Computed values

## amorphous In-Ga-Zn oxide (In:Ga:Zn = 2:1:1), In atom (neighbours O at 2.11, 2.15, 2.16, 2.24, 2.34 and 2.53 Å; nearest metal Ga at 3.14 Å; 2.52 Å from the defect) at interstitial H (charge 0; as H on metal; nearest metals Zn at 1.7 Å, In at 2.5 Å, Ga at 2.6 Å, In at 2.7 Å and In at 2.7 Å)
r2SCAN results
remark: a learned potential made the glass; this method's Ga and In couplings were 30 to 70% too small in two measured radicals; the isotropic part lacks core polarization; this form is never the stable one in HSE06
Fermi contact term for ¹¹⁵In: -100 MHz
A_min(¹¹⁵In) (hyperfine principal value of smallest magnitude): -97.0 MHz
principal ¹¹⁵In hyperfine coupling constant of intermediate magnitude: -102 MHz
largest-magnitude principal value of the ¹¹⁵In hyperfine tensor: -102 MHz

## amorphous InGaZnO4, metal with the most spin at an O vacancy (charge +1)
HSE06 on r2SCAN geometries results
remark: not checked against measurements; a learned potential made the glass; this method's Ga and In couplings were 30 to 70% too small in two measured radicals; the isotropic part lacks core polarization; such forms are almost never the stable ones; most sites may ionize in a larger cell; some sites ionize in HSE06
isotropic ¹¹⁵In hyperfine coupling (mean over 24 sites where that is In): 3191 MHz
minimum isotropic ¹¹⁵In hyperfine coupling constant among 24 sites where that atom is In: 1150 MHz
¹¹⁵In isotropic hyperfine parameter a_iso (upper end of the range over 24 sites where that metal is In): 5236 MHz
scatter (1σ) of the isotropic ¹¹⁵In hyperfine coupling (over 24 sites where that is In): 1141 MHz
isotropic ¹¹⁵In hyperfine coupling (mean over the 16 sites where it's bonded to 4 O): 3532 MHz
isotropic ¹¹⁵In hyperfine coupling (mean over the 8 sites where it's bonded to 5 O): 2509 MHz

## a-InGaZnO (In:Ga:Zn = 1:2:1), In atom (neighbours O at 2.12, 2.15, 2.17 and 2.27 Å; nearest metal Zn at 3.16 Å; 1.84 Å from the defect) with the most spin in its sphere at an O vacancy (charge +1; the missing O was bonded to 1 In and 2 Zn; nearest metals Zn at 1.8 Å, In at 1.8 Å, Zn at 1.9 Å, Ga at 3.5 Å and Ga at 3.7 Å)
r2SCAN results
remark: not checked against measurements; a learned potential made the glass; this method's Ga and In couplings were 30 to 70% too small in two measured radicals; the isotropic part lacks core polarization; this form is never the stable one in HSE06
Fermi contact term for ¹¹⁵In: 4193 MHz
A_min(¹¹⁵In) (hyperfine principal value of smallest magnitude): 4118 MHz
principal ¹¹⁵In hyperfine coupling constant of intermediate magnitude: 4122 MHz
largest-magnitude principal value of the ¹¹⁵In hyperfine tensor: 4339 MHz

## amorphous In-Ga-Zn oxide (In:Ga:Zn = 1:3:6), In atom (neighbours O at 2.17, 2.17, 2.18, 2.19, 2.25 and 2.25 Å; nearest metal Zn at 2.98 Å; 4.71 Å from the defect) at an O vacancy (charge +1; the missing O was bonded to 4 Zn; nearest metals Zn at 1.9 Å, Zn at 2.0 Å, Zn at 2.3 Å, Zn at 2.5 Å and Zn at 2.6 Å)
HSE06 on r2SCAN geometries results
remark: not checked against measurements; a learned potential made the glass; it may ionize in a larger cell; this method's Ga and In couplings were 30 to 70% too small in two measured radicals; the isotropic part lacks core polarization; this form is never the stable one in HSE06
Fermi contact term for ¹¹⁵In: 113 MHz
A_min(¹¹⁵In) (hyperfine principal value of smallest magnitude): 112 MHz
principal ¹¹⁵In hyperfine coupling constant of intermediate magnitude: 112 MHz
largest-magnitude principal value of the ¹¹⁵In hyperfine tensor: 114 MHz

## amorphous In-Ga-Zn oxide (In:Ga:Zn = 2:1:2), In atom (neighbours O at 2.04, 2.04, 2.13, 2.15 and 2.59 Å; nearest metal In at 3.12 Å; 3.61 Å from the defect) at an O vacancy holding one H (charge 0; as H on metal; the missing O was bonded to 2 In and 1 Zn; nearest metals Zn at 1.8 Å, In at 2.1 Å, In at 2.4 Å, Zn at 2.9 Å and Ga at 3.6 Å)
LAK on r2SCAN geometries results
remark: not checked against measurements; a learned potential made the glass; the isotropic part lacks core polarization; this form is never the stable one in HSE06
Fermi contact term for ¹¹⁵In: -29.8 MHz
A_min(¹¹⁵In) (hyperfine principal value of smallest magnitude): -28.4 MHz
principal ¹¹⁵In hyperfine coupling constant of intermediate magnitude: -30.1 MHz
largest-magnitude principal value of the ¹¹⁵In hyperfine tensor: -30.8 MHz

## a-InGaZnO (In:Ga:Zn = 1:1:2), In atom (neighbours O at 2.07, 2.10, 2.13, 2.14 and 2.36 Å; nearest metal Ga at 3.13 Å; 4.28 Å from the defect) at an O vacancy (charge +1; the missing O was bonded to 1 In, 1 Ga and 2 Zn; nearest metals Zn at 1.8 Å, In at 2.0 Å, Zn at 2.3 Å, Ga at 2.5 Å and Zn at 3.2 Å)
HSE06 on r2SCAN geometries results
remark: not checked against measurements; a learned potential made the glass; it may ionize in a larger cell; this method's Ga and In couplings were 30 to 70% too small in two measured radicals; the isotropic part lacks core polarization; this form is never the stable one in HSE06
Fermi contact term for ¹¹⁵In: 81.4 MHz
A_min(¹¹⁵In) (hyperfine principal value of smallest magnitude): 80.1 MHz
principal ¹¹⁵In hyperfine coupling constant of intermediate magnitude: 80.6 MHz
largest-magnitude principal value of the ¹¹⁵In hyperfine tensor: 83.5 MHz

## amorphous In-Ga-Zn oxide (In:Ga:Zn = 3:1:2), In atom (neighbours O at 2.00, 2.08, 2.23, 2.24 and 2.25 Å; nearest metal Zn at 3.13 Å; 2.74 Å from the defect) at interstitial H (charge 0; as H on metal; nearest metals Zn at 1.7 Å, Zn at 1.9 Å, In at 2.7 Å, Ga at 3.1 Å and In at 3.3 Å)
LAK on r2SCAN geometries results
remark: a learned potential made the glass; the structure isn't a minimum in HSE06; the isotropic part lacks core polarization; this form is never the stable one in HSE06
Fermi contact term for ¹¹⁵In: -45.9 MHz
A_min(¹¹⁵In) (hyperfine principal value of smallest magnitude): -44.2 MHz
principal ¹¹⁵In hyperfine coupling constant of intermediate magnitude: -44.9 MHz
largest-magnitude principal value of the ¹¹⁵In hyperfine tensor: -48.5 MHz

## amorphous In-Ga-Zn oxide (In:Ga:Zn = 1:3:2), In atom (neighbours O at 2.09, 2.14, 2.16, 2.17 and 2.26 Å; nearest metal Zn at 3.03 Å; 5.8 Å from the defect) at an O vacancy holding one H (charge 0; as H on metal; the missing O was bonded to 2 Ga and 1 Zn; nearest metals Ga at 1.7 Å, Zn at 2.0 Å, Ga at 2.8 Å, Ga at 3.3 Å and Ga at 3.3 Å)
LAK on r2SCAN geometries results
remark: not checked against measurements; a learned potential made the glass; it may ionize in a larger cell; the isotropic part lacks core polarization; this form is never the stable one in HSE06
Fermi contact term for ¹¹⁵In: 45.2 MHz
A_min(¹¹⁵In) (hyperfine principal value of smallest magnitude): 44.3 MHz
principal ¹¹⁵In hyperfine coupling constant of intermediate magnitude: 45.3 MHz
largest-magnitude principal value of the ¹¹⁵In hyperfine tensor: 45.9 MHz

## amorphous In-Zn-O with In:Zn = 1:1, In atom (neighbours O at 2.06, 2.06, 2.13, 2.15 and 2.46 Å; nearest metal Zn at 2.77 Å; 2.12 Å from the defect) at an O vacancy (charge +1; the missing O was bonded to 3 In and 1 Zn; nearest metals Zn at 1.8 Å, In at 2.1 Å, In at 2.1 Å, In at 2.9 Å and In at 3.1 Å)
LAK on r2SCAN geometries results
remark: not checked against measurements; a learned potential made the glass; it may ionize in a larger cell; the isotropic part lacks core polarization; this form is never the stable one in HSE06
Fermi contact term for ¹¹⁵In: -73.1 MHz
A_min(¹¹⁵In) (hyperfine principal value of smallest magnitude): -51.3 MHz
principal ¹¹⁵In hyperfine coupling constant of intermediate magnitude: -83.1 MHz
largest-magnitude principal value of the ¹¹⁵In hyperfine tensor: -85.1 MHz

## a-InGaZnO (In:Ga:Zn = 2:3:1), In atom (neighbours O at 2.09, 2.11, 2.12, 2.22 and 2.29 Å; nearest metal Ga at 3.13 Å; 5.04 Å from the defect) at an O vacancy holding one H (charge 0; as H on metal; the missing O was bonded to 1 In and 2 Ga; nearest metals Ga at 1.9 Å, In at 1.9 Å, Ga at 2.1 Å, Ga at 3.1 Å and Ga at 3.6 Å)
r2SCAN results
remark: not checked against measurements; a learned potential made the glass; this method's Ga and In couplings were 30 to 70% too small in two measured radicals; the isotropic part lacks core polarization; this form is never the stable one in HSE06
Fermi contact term for ¹¹⁵In: 57.4 MHz
A_min(¹¹⁵In) (hyperfine principal value of smallest magnitude): 55.9 MHz
principal ¹¹⁵In hyperfine coupling constant of intermediate magnitude: 56.4 MHz
largest-magnitude principal value of the ¹¹⁵In hyperfine tensor: 60.0 MHz

## amorphous In-Zn-O with In:Zn = 1:2, In atom (neighbours O at 2.06, 2.08, 2.17, 2.20 and 2.22 Å; nearest metal Zn at 2.91 Å; 3.12 Å from the defect) at interstitial H (charge 0; as H on metal; nearest metals Zn at 1.8 Å, Zn at 1.8 Å, In at 3.0 Å, In at 3.1 Å and Zn at 3.2 Å)
r2SCAN results
remark: a learned potential made the glass; the structure isn't a minimum in HSE06; this method's Ga and In couplings were 30 to 70% too small in two measured radicals; the isotropic part lacks core polarization; this form is never the stable one in HSE06
Fermi contact term for ¹¹⁵In: -20.1 MHz
A_min(¹¹⁵In) (hyperfine principal value of smallest magnitude): -19.7 MHz
principal ¹¹⁵In hyperfine coupling constant of intermediate magnitude: -20.1 MHz
largest-magnitude principal value of the ¹¹⁵In hyperfine tensor: -20.6 MHz

## a-InGaZnO (In:Ga:Zn = 3:2:1), In atom (neighbours O at 2.08, 2.16, 2.20, 2.25, 2.26 and 2.30 Å; nearest metal In at 3.09 Å; 4.39 Å from the defect) at an O vacancy holding two H (charge +1; as H2; the missing O was bonded to 2 In, 1 Ga and 1 Zn; nearest metals Ga at 2.0 Å, Zn at 2.6 Å, In at 2.8 Å, In at 3.1 Å and In at 3.6 Å)
LAK on r2SCAN geometries results
remark: not checked against measurements; a learned potential made the glass; it may ionize in a larger cell; the isotropic part lacks core polarization; this form is never the stable one in HSE06
Fermi contact term for ¹¹⁵In: 43.8 MHz
A_min(¹¹⁵In) (hyperfine principal value of smallest magnitude): 42.4 MHz
principal ¹¹⁵In hyperfine coupling constant of intermediate magnitude: 42.8 MHz
largest-magnitude principal value of the ¹¹⁵In hyperfine tensor: 46.1 MHz